Simulation summary

crystal & symmetry & functional & result \\
\hline
Na$_{3}$TeF & #221 & AMSET without the carriers' screening of phonons (r2SCAN's bands fitted to HSE06's, with spin-orbit coupling) & ratio of POP to total scattering rate for holes in the pristine crystal at T = 900 K 96 %; thermoelectric power factor (PF) anisotropy ratio, best/worst axis, with hole doping optimized for the best axis (AMSET, T = 900 K) 1.0; AMSET best-axis power factor S²σ at optimal hole doping at 900 K 12.0 μW/(cm K²); p-type conductivity at p = 10¹⁹ cm⁻³ and 900 K (AMSET) 2 S/cm; μ$_{h}$ (p = 10¹⁹ cm⁻³, 900 K, AMSET) 1 cm²/Vs \\
PtSc$_{2}$Ge & #11 & r2SCAN meta-GGA & avg. imaginary dielectric constant from band-to-band transitions (800–2500 nm) 32.2; average 700–1350 nm optical absorption per particle volume for a small spherical nanoparticle in water 4.3 μm² per μm³; average 400–700 nm optical absorption per particle volume for a small spherical nanoparticle in water 17.7 μm² per μm³ \\
Ta$_{6}$O(110) slab & #12 & r2SCAN meta-GGA & surface energy σ 2.77 J m⁻² \\
Ti$_{8}$C$_{4}$N & #166 & r2SCAN meta-GGA & r2SCAN electron-phonon resistivity at 300 K in the lowest-resistivity direction, including any SOC correction 32.24 uOhm cm \\